[DD-PBE0 on HSE06 geometries] aluminium nitride, Ga–Ti complex (GaAl–TiAl), charge 0, spin 1/2, about C1 symmetry, nucleus: Al with 4 N at 1.88 to 1.90 Å, 3.03 Å from the atom with the most spin (remark: the isotropic part lacks core polarization): a_iso(²⁷Al) = 20.5 MHz, b(²⁷Al) = (A∥ − A_iso)/2 = 0.87 MHz
[DD-PBE0 on HSE06 geometries] α-aluminium oxide, Li incorporated on the Al sublattice (LiAl), charge -1, spin 1/2, about C1 symmetry, nucleus: Al with 6 O at 1.86 to 2.01 Å, 2.01 Å from the atom with the most spin (remark: the isotropic part lacks core polarization): a_iso(²⁷Al) = -11.2 MHz, b(²⁷Al) = (A∥ − A_iso)/2 = 1.00 MHz